At the scalar-relativistic MP2 level, the helium–platinum neutral-atom pair in isolation (lowest electronic state found, head-on collision, vs. center-of-mass energy) (remark: not checked against measurements) shows a minimum approach distance at an energy of 300 eV of 0.4744 Å, a minimum approach distance at an energy of 1000 eV of 0.3025 Å and a minimum approach distance at an energy of 3000 eV of 0.1853 Å.
At the scalar-relativistic ωB97M-V level, the hydrogen–chlorine neutral-atom pair in isolation (lowest electronic state found, head-on collision, vs. center-of-mass energy) (remark: not checked against measurements) shows a minimum approach distance at an energy of 1000 eV of 0.1215 Å and a minimum approach distance at an energy of 3000 eV of 0.0567 Å.
According to scalar-relativistic r2SCAN, the rubidium–osmium neutral-atom pair in isolation (lowest electronic state found, head-on collision, vs. center-of-mass energy) (remark: not checked against measurements; lacks spin-orbit coupling, which matters here) has a minimum approach distance at an energy of 1 eV of 2.106 Å, a minimum approach distance at an energy of 3 eV of 1.928 Å, a minimum approach distance at an energy of 10 eV of 1.681 Å, a minimum approach distance at an energy of 30 eV of 1.451 Å and a minimum approach distance at an energy of 100 eV of 1.180 Å.
At the scalar-relativistic LDA level, the rhodium–antimony neutral-atom pair in isolation (lowest electronic state found, head-on collision, vs. center-of-mass energy) (remark: not checked against measurements) shows a minimum approach distance at an energy of 1000 eV of 0.710 Å and a minimum approach distance at an energy of 3000 eV of 0.513 Å.
At the scalar-relativistic r2SCAN level, the titanium–copper neutral-atom pair in isolation (lowest electronic state found, head-on collision, vs. center-of-mass energy) (remark: not checked against measurements; r2SCAN's free Ti atom has a configuration that isn't the lowest in CCSD(T)) shows a minimum approach distance at an energy of 1 eV of 1.719 Å, a minimum approach distance at an energy of 3 eV of 1.599 Å, a minimum approach distance at an energy of 10 eV of 1.391 Å, a minimum approach distance at an energy of 30 eV of 1.176 Å, a minimum approach distance at an energy of 100 eV of 0.931 Å and a minimum approach distance at an energy of 300 eV of 0.711 Å.
At the scalar-relativistic Hartree-Fock level, an isolated pair of neutral C and Nb atoms (lowest electronic state found, head-on collision, by centre-of-mass energy) (remark: not checked against measurements) shows a minimum approach distance at an energy of 1 eV of 1.426 Å, a minimum approach distance at an energy of 3 eV of 1.352 Å, a minimum approach distance at an energy of 10 eV of 1.205 Å, a minimum approach distance at an energy of 30 eV of 1.033 Å, a minimum approach distance at an energy of 100 eV of 0.815 Å and a minimum approach distance at an energy of 300 eV of 0.607 Å.
At the scalar-relativistic Hartree-Fock level, an isolated neutral W–W atom pair (lowest electronic state found, head-on collision, vs. center-of-mass energy) (remark: not checked against measurements; lacks spin-orbit coupling, which matters here) shows a minimum approach distance at an energy of 3 eV of 1.949 Å, a minimum approach distance at an energy of 10 eV of 1.667 Å, a minimum approach distance at an energy of 30 eV of 1.437 Å and a minimum approach distance at an energy of 100 eV of 1.196 Å.
At the scalar-relativistic Hartree-Fock level, the titanium–vanadium neutral-atom pair in isolation (lowest electronic state found, head-on collision, vs. center-of-mass energy) (remark: not checked against measurements) shows a minimum approach distance at an energy of 10 eV of 1.489 Å, a minimum approach distance at an energy of 30 eV of 1.185 Å, a minimum approach distance at an energy of 100 eV of 0.913 Å, a minimum approach distance at an energy of 300 eV of 0.695 Å, a minimum approach distance at an energy of 1000 eV of 0.4955 Å and a minimum approach distance at an energy of 3000 eV of 0.3315 Å.
At the scalar-relativistic Hartree-Fock level, an isolated pair of neutral F and Ru atoms (lowest electronic state found, head-on collision, by centre-of-mass energy) (remark: not checked against measurements) shows a minimum approach distance at an energy of 1 eV of 1.524 Å, a minimum approach distance at an energy of 3 eV of 1.457 Å, a minimum approach distance at an energy of 10 eV of 1.299 Å, a minimum approach distance at an energy of 30 eV of 1.106 Å, a minimum approach distance at an energy of 100 eV of 0.858 Å and a minimum approach distance at an energy of 300 eV of 0.658 Å.
According to scalar-relativistic ωB97M-V, an isolated pair of neutral Si and Cd atoms (lowest electronic state found, head-on collision, by centre-of-mass energy) (remark: not checked against measurements) has a minimum approach distance at an energy of 1000 eV of 0.539 Å and a minimum approach distance at an energy of 3000 eV of 0.3666 Å.
According to scalar-relativistic Hartree-Fock, an isolated neutral Pd–Pd atom pair (lowest electronic state found, head-on collision, vs. center-of-mass energy) (remark: not checked against measurements) has a minimum approach distance at an energy of 1 eV of 2.182 Å, a minimum approach distance at an energy of 3 eV of 1.986 Å, a minimum approach distance at an energy of 10 eV of 1.719 Å, a minimum approach distance at an energy of 30 eV of 1.458 Å, a minimum approach distance at an energy of 100 eV of 1.172 Å and a minimum approach distance at an energy of 300 eV of 0.927 Å.
According to scalar-relativistic ωB97M-V, the vanadium–iodine neutral-atom pair in isolation (lowest electronic state found, head-on collision, vs. center-of-mass energy) (remark: not checked against measurements) has a minimum approach distance at an energy of 1 eV of 1.947 Å, a minimum approach distance at an energy of 3 eV of 1.862 Å, a minimum approach distance at an energy of 10 eV of 1.677 Å, a minimum approach distance at an energy of 30 eV of 1.437 Å, a minimum approach distance at an energy of 100 eV of 1.139 Å and a minimum approach distance at an energy of 300 eV of 0.871 Å.
At the scalar-relativistic Hartree-Fock level, the carbon–antimony neutral-atom pair in isolation (lowest electronic state found, head-on collision, vs. center-of-mass energy) (remark: not checked against measurements) shows a minimum approach distance at an energy of 1 eV of 1.615 Å, a minimum approach distance at an energy of 3 eV of 1.527 Å, a minimum approach distance at an energy of 10 eV of 1.362 Å, a minimum approach distance at an energy of 30 eV of 1.153 Å, a minimum approach distance at an energy of 100 eV of 0.877 Å and a minimum approach distance at an energy of 300 eV of 0.644 Å.
According to scalar-relativistic PBE0, an isolated pair of neutral He and Kr atoms (lowest electronic state found, head-on collision, by centre-of-mass energy) (remark: the same calculation in r2SCAN missed its lab check on noble gases' repulsion below 80 eV) has a minimum approach distance at an energy of 1000 eV of 0.2413 Å and a minimum approach distance at an energy of 3000 eV of 0.1377 Å.
At the scalar-relativistic CCSD(T) level, an isolated pair of neutral Ru and Rh atoms (lowest electronic state found, head-on collision, by centre-of-mass energy) (remark: not checked against measurements) shows a minimum approach distance at an energy of 10 eV of 1.519 Å, a minimum approach distance at an energy of 30 eV of 1.344 Å, a minimum approach distance at an energy of 100 eV of 1.122 Å, a minimum approach distance at an energy of 300 eV of 0.911 Å, a minimum approach distance at an energy of 1000 eV of 0.690 Å and a minimum approach distance at an energy of 3000 eV of 0.4911 Å.
According to scalar-relativistic MP2, the silicon–rhenium neutral-atom pair in isolation (lowest electronic state found, head-on collision, vs. center-of-mass energy) (remark: not checked against measurements; lacks spin-orbit coupling, which matters here) has a minimum approach distance at an energy of 1 eV of 1.714 Å, a minimum approach distance at an energy of 3 eV of 1.649 Å, a minimum approach distance at an energy of 10 eV of 1.504 Å, a minimum approach distance at an energy of 30 eV of 1.300 Å and a minimum approach distance at an energy of 100 eV of 1.034 Å.
At the scalar-relativistic CCSD(T) level, an isolated pair of neutral Na and Pd atoms (lowest electronic state found, head-on collision, by centre-of-mass energy) (remark: not checked against measurements) shows a minimum approach distance at an energy of 3000 eV of 0.3294 Å.
At the scalar-relativistic ωB97M-V level, the lithium–rhodium neutral-atom pair in isolation (lowest electronic state found, head-on collision, vs. center-of-mass energy) (remark: not checked against measurements) shows a minimum approach distance at an energy of 1 eV of 1.522 Å, a minimum approach distance at an energy of 3 eV of 1.353 Å, a minimum approach distance at an energy of 10 eV of 1.137 Å, a minimum approach distance at an energy of 30 eV of 0.931 Å, a minimum approach distance at an energy of 100 eV of 0.697 Å and a minimum approach distance at an energy of 300 eV of 0.4973 Å.
According to scalar-relativistic CCSD(T), the magnesium–indium neutral-atom pair in isolation (lowest electronic state found, head-on collision, vs. center-of-mass energy) (remark: not checked against measurements) has a minimum approach distance at an energy of 1000 eV of 0.520 Å and a minimum approach distance at an energy of 3000 eV of 0.3499 Å.
According to scalar-relativistic PBE0, the lithium–beryllium neutral-atom pair in isolation (lowest electronic state found, head-on collision, vs. center-of-mass energy) (remark: not checked against measurements) has a minimum approach distance at an energy of 1000 eV of 0.1049 Å.
According to scalar-relativistic PBE0, an isolated pair of neutral Li and Cl atoms (lowest electronic state found, head-on collision, by centre-of-mass energy) (remark: not checked against measurements) has a minimum approach distance at an energy of 1000 eV of 0.2298 Å and a minimum approach distance at an energy of 3000 eV of 0.120 Å.
According to scalar-relativistic ωB97M-V, the germanium–barium neutral-atom pair in isolation (lowest electronic state found, head-on collision, vs. center-of-mass energy) (remark: not checked against measurements) has a minimum approach distance at an energy of 1 eV of 2.162 Å, a minimum approach distance at an energy of 3 eV of 2.005 Å, a minimum approach distance at an energy of 10 eV of 1.758 Å, a minimum approach distance at an energy of 30 eV of 1.492 Å, a minimum approach distance at an energy of 100 eV of 1.181 Å and a minimum approach distance at an energy of 300 eV of 0.912 Å.
According to scalar-relativistic LDA, the phosphorus–zirconium neutral-atom pair in isolation (lowest electronic state found, head-on collision, vs. center-of-mass energy) (remark: not checked against measurements) has a minimum approach distance at an energy of 1 eV of 1.660 Å, a minimum approach distance at an energy of 3 eV of 1.609 Å, a minimum approach distance at an energy of 10 eV of 1.479 Å, a minimum approach distance at an energy of 30 eV of 1.279 Å, a minimum approach distance at an energy of 100 eV of 1.021 Å and a minimum approach distance at an energy of 300 eV of 0.767 Å.
At the scalar-relativistic PBE0 level, the oxygen–potassium neutral-atom pair in isolation (lowest electronic state found, head-on collision, vs. center-of-mass energy) (remark: not checked against measurements) shows a minimum approach distance at an energy of 1000 eV of 0.3495 Å and a minimum approach distance at an energy of 3000 eV of 0.2139 Å.